Within r²SCAN+rVV10, the Ga6Rb3Ge7As4 (111) surface (F-43m) is found to have an E_surf of 0.50 J/m2.
the Dy16O25 (113) surface (P1) was studied in DFT (r2SCAN), where its E_surf equals 1.07 J/m2.
the Hg3Na16Te8 (01-15) surface (R-3m) was studied in DFT (r2SCAN), where its E_surf equals 0.24 J/m2.
Within DFT (r2SCAN), the Pd6Y2B (100) surface (P4/mmm) is found to have an E_surf of 1.49 J/m2.
the BaMnP2O8 (201) surface (C2/m) was studied in r²SCAN+U, where its E_surf equals 0.85 J/m2.
Within r²SCAN+rVV10, the Sr (111) surface (Fm-3m) is found to have an E_surf of 0.37 J/m2.
the PdBa2H4 (01-1) surface (P1) was studied in r²SCAN+rVV10 (remark: may be polar), where its E_surf equals 0.68 J/m2.
the Cu2PbO4 (110) surface (I4_1/a) was studied in r²SCAN+U+rVV10, where its E_surf equals 1.50 J/m2.
Within DFT (r2SCAN), the anti-CdI2-type Ta2C (01-12) surface is found to have an E_surf of 3.15 J/m2.
The (10-13) surface of CoRuP2 (P63/mmc) (no spin) was studied in DFT (r2SCAN), where its E_surf equals 0.94 J/m2.
Within DFT (r2SCAN), the Cd6Ag8Pt3Ba2 (12-32) surface (R-3m) is found to have an E_surf of 0.84 J/m2.
Within r²SCAN+rVV10, the SnCuKTe2 (011) surface (Pnma) is found to have an E_surf of 0.30 J/m2.
Within DFT (r2SCAN), the (314) surface of V6TcRu (I4/mmm) is found to have an E_surf of 3.32 J/m2.
Within DFT (r2SCAN), the Hf11N15 (10-3) surface (C2/m) is found to have an E_surf of 1.37 J/m2.
the Al2TaB4 (0001) surface (R-3m) was studied in DFT (r2SCAN), where its E_surf equals 1.12 J/m2.
Within DFT (r2SCAN), the (110) surface of MnTi2O4 (Fd-3m) is found to have an E_surf of 1.36 J/m2.